{"compound": "gaseous SrO⁻", "system": "doublet, anion of: strontium monoxide", "method": "ωB97X-D3(BJ)", "Sr–O interatomic distance [Å]": 1.979}
{"compound": "gaseous Ni(O2CH)2", "system": "name: bis(formato)nickel", "method": "PBE0-D3(BJ)//ωB97X-D3(BJ)", "remark": "not checked against measurements", "vertical electron detachment energy of the anion [eV]": 2.20}
{"compound": "one Ga atom on free-standing monolayer 1H-MoS2 with two neighbouring empty S columns", "method": "HSE06+rVV10 on r2SCAN+rVV10 geometries", "remark": "not checked against measurements; leaving the opening costs more", "E_b for penetration through the sheet, from the landing site [eV]": 0.94}
{"compound": "hexagonal La2O3", "space_group": "P-3m1", "system": "Mn(La) center, total spin moment of 2 μB in the +2 charge state and 3 μB in the +1 charge state", "method": "DD-r2SCAN", "remark": "one charge is never the lowest (negative U); the host also self-traps holes; such values missed their lab check", "photon energy of vertical emission on hole capture at charge +1, if radiative [eV]": 0.30, "vertical optical transition energy for hole ionization at q = +2 [eV]": 3.33}
{"compound": "Ni3Sn-type La3Al", "space_group": "P63/mmc", "system": "r2SCAN structure", "method": "HSE06 + Boltzmann transport with a constant mean free path", "remark": "the same calculation in r2SCAN missed its lab check", "Hall carrier density at 295 K from the absolute value of the average Hall coefficient [×10²² cm⁻³]": 5.23, "Hall mobility μ_H at 295 K per nanometer of mean free path [cm² V⁻¹ s⁻¹]": 0.783}
{"compound": "dissociation of adsorbed Ru(acac)3 into adsorbed Ru(acac)2 and adsorbed acac on Ru(0001)", "system": "acac: acetylacetonate", "method": "optB88-vdW//rev-vdW-DF2", "remark": "the same calculation in rev-vdW-DF2 missed its lab check; an adsorbed state has a lower form, perhaps behind a barrier; DFT didn't follow the whole path", "forward barrier E_a,fwd, referenced to the adsorbed reactant [eV]": 0.22}
{"compound": "freestanding (001)-oriented ZrO2 thin film 3 cation layers thick, cut from the ferroelectric orthorhombic Pca2_1 phase", "system": "P ∥ c, F⁻(ads) on the P+ face and substitutional F_O on the P− face, 1 of each per 27 Å² cell", "method": "r2SCAN+rVV10", "remark": "not checked against measurements", "surface energy σ (mean of both faces, relative to the crystal and free HF and H2O at 0 K) [J/m^2]": 1.18, "energy above the monoclinic bulk (space group P21/c), with HF and H2O referenced to the free molecules at 0 K [meV per cation]": 691.8, "bulk energy difference ΔE, parent phase minus monoclinic (P21/c) phase [meV per cation]": 34.8, "vacuum level offset ΔE_vac (positive polar face minus negative polar face) [eV]": -1.38}
{"compound": "Ag", "space_group": "Fm-3m", "system": "fully relaxed (111)[11-2] shear deformation", "method": "r²SCAN", "remark": "so low a stress is rough, and there may be a later peak", "τ_true(γ = 1.4%) [GPa]": 0.24, "τ_true(γ = 3.5%) [GPa]": 0.55, "τ_true(γ = 7%) [GPa]": 0.97, "τ_true(γ = 10.5%) [GPa]": 1.19, "τ_true(γ = 12.2%) [GPa]": 1.24, "τ_true(γ = 14%) [GPa]": 1.25}
{"compound": "monoclinic HfO2", "space_group": "P21/c", "system": "Hg on Hf's site, net spin 1 μB at charge -3 and 0 μB at charge -4, in a metastable form at charge -4", "method": "HSE", "remark": "one charge is never the lowest (negative U); one vibration describes it poorly; the host also self-traps holes; such values missed their lab check", "full width at half maximum of the emission band at 0 K for hole capture at charge -4 [eV]": 0.44}
{"compound": "SiFCH3 adsorbed on the (111) facet of NiSi2 with Si as the terminating layer", "method": "optB88-vdW//rev-vdW-DF2", "remark": "the same calculation in rev-vdW-DF2 missed its lab check", "ΔE_form (ref. CH4(g), SiH4(g), HF(g), H2(g)) [eV]": -1.23}
{"compound": "beta-Si3N4 (0001) surface, 6.0 NH2/nm² + 6.0 NH/nm²", "system": "reaction N-H* + SiMe3(NEt2) → N-SiMe3* + HNEt2 (first ligand exchange), lateral cell area of 1.50 nm²", "method": "r2SCAN+rVV10", "Si-N internuclear distance across the new bond in the optimized product structure [Å]": 1.72}
{"compound": "H interstitial near the SiO2/Si(001) interface (model 3)", "system": "8.3 Å into the Si from interface 1, bonded to 2 Si at charge +1, bonded to 1 Si at charge -1, Fermi level at the VBM of Si, against H2 molecules", "method": "r²SCAN", "remark": "one site in one model; not checked against measurements", "defect formation energy in charge state +1 [eV]": 1.07, "defect formation energy in charge state 0 [eV]": 1.64, "defect formation energy in charge state -1 [eV]": 2.15}
{"compound": "amorphous InGaZnO_x (In/Ga/Zn molar ratio 1/1/2)", "system": "In atom (bonded to 6 O; 3.46 Å from the defect) at interstitial H (charge -1; as H on metal; nearest metals Zn at 1.7 Å, In at 1.9 Å, Zn at 2.7 Å, Ga at 2.9 Å and Zn at 3.4 Å)", "method": "LAK on r2SCAN geometries", "remark": "such values missed their lab check, which had only other elements; a learned potential made the glass; usually not the lowest form at this charge; includes a lasting rearrangement of the glass", "¹¹⁵In C_Q [MHz]": 240}
{"compound": "fluorinated anatase TiO2(001), with 4.7 terminal F per nm²", "system": "etch step HCl(g) → Cl (on 1 Ti) + H (on 1 O) (HCl splitting its H-Cl bond, starting over Ti and O), 1.28 nm² cell", "method": "r2SCAN+rVV10", "remark": "not checked against measurements", "barrier height measured from the adsorbed state [eV]": 0.16, "transition-state energy relative to the separated reactants [eV]": -0.11, "E_a,rev [eV]": 0.57, "overall barrier (largest rise from any state to a later one) [eV]": 0.16}
{"compound": "Mo(HCl)NCl on Mo/N-terminated β-Mo2N(001)", "method": "RPBE//rev-vdW-DF2", "remark": "the same calculation in rev-vdW-DF2 missed its lab check", "formation energy taking Mo(s), HCl(g), NH3(g) and H2(g) as the reference states [eV]": -0.48}
{"compound": "amorphous InGaZnO4 of low density (4.75 g/cm³)", "system": "O atom (bonded to 1 Ga and 2 Zn; 3.80 Å from the defect) at interstitial H (charge +1; as a hydroxyl; nearest metals In at 2.5 Å, In at 2.5 Å, Zn at 2.6 Å, In at 2.7 Å and In at 2.7 Å)", "method": "r²SCAN", "remark": "such values missed their lab check; a learned potential made the glass", "C_Q (e²qQ/h) of ¹⁷O [MHz]": 4.30, "electric field gradient asymmetry parameter": 0.76}